Simulation summary

* monoclinic CsKS3Zr [C2/c, no. 15]: hybrid DFT (HSE06) calculated energy band gap 3.0 eV
* orthorhombic CoLaN4Zr2 [Cmcm, no. 63]: hybrid DFT (HSE06) calculated energy band gap 0.0 eV
* monoclinic Nb2NiS4Se2 [C2/m, no. 12]: hybrid DFT (HSE06) calculated energy band gap 0.1 eV
* orthorhombic Ca2GePd2 [Fdd2, no. 43]: hybrid DFT (HSE06) calculated energy band gap 0.0 eV
* orthorhombic AtF2NaO2 [Cmcm, no. 63]: hybrid DFT (HSE06) calculated energy band gap 5.1 eV
* rhombohedral P2ScY [R-3m, no. 166]: hybrid DFT (HSE06) calculated energy band gap 0.0 eV
* orthorhombic Cu2GeNiO4 [Fmm2, no. 42]: hybrid DFT (HSE06) calculated energy band gap 0.6 eV
* AgTi2(AsO4)3 [R-3c]: hybrid DFT (HSE06) calculated energy band gap 3.6 eV
* double perovskite La2LiO6Ta: hybrid DFT (HSE06) calculated energy band gap 5.6 eV
* UO2(NO3)2·6H2O [Cmc21]: hybrid DFT (HSE06) calculated energy band gap 4.8 eV
* tetragonal KGaH4 (potassium gallium hydride) [P42/nmc, no. 137]: hybrid DFT (HSE06) calculated energy band gap 5.7 eV
* rhombohedral AuBaSr2 [R-3m, no. 166]: DFT (r2SCAN) calculated energy band gap 0.0 eV
* rhombohedral Fe3NbNi2O24P6 [R3, no. 146]: r2SCAN+U calculated energy band gap 2.9 eV
* NaSm2US6 [R3]: hybrid DFT (HSE06) (remark: 4f levels left out) calculated energy band gap 2.9 eV
* RbAg2TiF8 [P-1]: hybrid DFT (HSE06) calculated energy band gap 1.1 eV
* tetragonal InLaOY2 [P4/mmm, no. 123]: DFT (r2SCAN) calculated energy band gap 0.0 eV
* orthorhombic Ag5Au6In [Immm, no. 71]: hybrid DFT (HSE06) calculated energy band gap 0.0 eV
* monoclinic La6Nb4O24Sr5 [C2/c, no. 15]: DFT (r2SCAN) calculated energy band gap 3.6 eV
* pentahydrite (MgSO4·5H2O): r2SCAN+rVV10 calculated energy band gap 5.8 eV
* rhombohedral Br6Ga2ScTl [R3, no. 146]: hybrid DFT (HSE06) calculated energy band gap 2.9 eV
* monoclinic Co2Na5O5 [C2/c, no. 15]: hybrid DFT (HSE06) calculated energy band gap 3.0 eV
* tetragonal AuMg3Zn2 [P4/mmm, no. 123]: DFT (r2SCAN) calculated energy band gap 0.0 eV
* CsAlPH [P63mc]: hybrid DFT (HSE06) calculated energy band gap 2.6 eV
* tetragonal Ag2CdO4Si [I-4, no. 82]: hybrid DFT (HSE06) calculated energy band gap 1.2 eV